DFT results

[DFT (LDA)] TiGeC2 [P63mc], +1.6% biaxial strain in the (0001) plane, other dimensions held (remark: without LO-TO splitting): maximum zone-center phonon frequency (no LO-TO splitting) = 748 cm⁻¹